Simulation summary

Task: estimate the PET-OMat-S (machine-learned potential) result for LaPd2SbP in P4/nmm.
Answer: ΔHf -0.96 eV per atom

Q: What does DFT (r2SCAN) give for BaCaSi4 in P6/mmm (2 + 2 superlattice)?
A: The ΔHf is -0.36 eV per atom.